Simulation summary

Q: What does r2SCAN give for a vacancy–Si defect pair (V_N–Si_Al) in wurtzite AlN (P6_3mc) (charge 0, atom: N with 1 Si at 1.85 Å and 3 Al at 1.91 to 1.93 Å, 1.8 Å from the defect) (remark: the vacancy's electrons may be shared out unevenly)?
A: The ground-state Bader charge of N is -2.38 e and the shift in the QTAIM atomic charge of N from its value in the defect-free crystal is 0.02 e.

Task: estimate the TASK on r²SCAN geometries result for Bi-doped 4H-SiC (P6₃mc, 1.3×10²¹ cm⁻³, 2.78% of C sites substituted) (neutral impurity under periodic boundary conditions, hexagonal-layer site surrounded by 4 Si, site-symmetry group 3m, cell held at the undoped r2SCAN lattice, without spin-orbit coupling) (remark: not checked against measurements; another form is close in energy, and other methods may prefer it; the valence band edge is ill-defined).
Answer: calculated mean energy of the lowest majority-spin impurity band in the gap (above the valence band edge) 0.27 eV, calculated bottom of the lowest majority-spin impurity band in the gap (above the valence band edge) 0.01 eV, calculated top of the lowest majority-spin impurity band in the gap (above the valence band edge) 0.99 eV, occupied fraction of the lowest majority-spin defect band in the energy gap 100 %, share on Bi of the lowest majority-spin impurity band in the gap 29 % and share on Bi's neighbors of the lowest majority-spin impurity band in the gap 14 %

Task: estimate the transition-state theory on r²SCAN+rVV10 result for the reaction H* + H* → H2(g) (recombinative desorption) at neighbouring atoms of two dimers in one row (Ge-H and Ge-H) on H-covered Ge(001)-2×1, with one Sn atom as the first atom's partner in its dimer (2.56 nm² cell) (remark: this method missed its lab check on barriers).
Answer: log10 of the rate constant in s⁻¹ at 300 °C -0.9, log10 of the rate constant in s⁻¹ at 400 °C 1.2 and log10 of the rate constant in s⁻¹ at 500 °C 2.7

Q: What does r2SCAN give for Ru segregant at the Ti-terminated Rh(111)/TiN(111) coincidence interface (solute on the most open Rh site, one per 1.00 nm², 16:13 cell match, 13.9° rotation, TiN strain -0.4% and -0.4%) (remark: not checked against measurements; an idealized interface, with no sites tried inside the TiN)?
A: The dopant or impurity segregation energy, bulk Rh substitutional site as zero (negative if trapped) is 0.34 eV.

Q: What does optB88-vdW//rev-vdW-DF2 give for the reaction Ru(CH2CHCHCH2)(PhEt)* → Ru(CH2CHCHCH2)* + PhEt* on Ru(10-15) (PhEt: ethylbenzene) (remark: the same calculation in rev-vdW-DF2 missed its lab check; the path may rise further; only an estimate, as no saddle converged)?
A: The transition-state energy relative to the adsorbed reactant is 0.10 eV and the ETS relative to the gas-phase reactant is -4.35 eV.

Task: estimate the r²SCAN+rVV10 result for B4 ZnO with 4.17% S occupancy of the anion site (no external stress, supercell composition Zn48O46S2).
Answer: mean BEC of Zn perpendicular to c 2.09 e, mean Z*zz of Zn (z ∥ c) 2.15 e, mean BEC of O perpendicular to c -2.11 e, mean Z*zz of O (z ∥ c) -2.16 e, mean BEC of S perpendicular to c -1.47 e and mean Z*zz of S (z ∥ c) -1.86 e

Task: estimate the rev-vdW-DF2 result for scission of surface-bound CCCCC into surface-bound CCC and C2 on the Co/Si termination of CoSi(100) (remark: not checked against measurements).
Answer: reaction energy relative to isolated adsorbed species, without coadsorbate interactions -0.04 eV

Task: estimate the r²SCAN on HSE06 geometries result for a Pt dopant on a Si site (Pt_Si) in β-Si3N4 (P6_3/m) (charge -1, spin 1/2, about C1 symmetry, nucleus: Si with 4 N at 1.65 to 1.75 Å, 3.09 Å from the atom with the most spin) (remark: the isotropic part lacks core polarization).
Answer: ²⁹Si isotropic hyperfine coupling constant -5.97 MHz and axial component b of the ²⁹Si hyperfine tensor (A∥ = a + 2b) -0.72 MHz